DFT results

r2SCAN+rVV10 predicts that a (111) slab in vacuum with 5 cation layers cleaved from bulk cubic HfO2 (space group P-43m) (H2O adsorbed on both faces, 2 per 44 Å² on each) (remark: not checked against measurements) has an energy of the parent bulk crystal relative to the bulk monoclinic (P21/c) phase of 152.1 meV per cation.